With PBEsol (partly with r²SCAN force constants) + T-matrix and Boltzmann transport, we obtain for interstitial Fe in 3C-SiC [F-43m] (charge +2, no free-carrier scattering) (remark: the same calculation in r2SCAN missed its lab check on dopants that give free carriers; the defect's scattering is probably a little low; may not be converged in the phonon mesh) a lattice thermal conductivity at 300 K (1e17 defects/cm³) of 482 W/(m K), a lattice thermal conductivity at 300 K (1e18 defects/cm³) of 475 W/(m K), a lattice thermal conductivity at 300 K (1e19 defects/cm³) of 417 W/(m K), a lattice thermal conductivity at 300 K (1e20 defects/cm³) of 238 W/(m K) and a lattice thermal conductivity at 300 K (1e21 defects/cm³) of 91.9 W/(m K).